Simulation summary

With TPSS, we obtain for Nb₃AsP₂ in Cm (Cm atomic arrangement with 42% mixed pairs) (remark: doubtful: it includes the strain energy of another functional's geometry) an energy measured from that of the Cm ordering with an unlike-pair fraction of 25% of 3.861 meV/atom.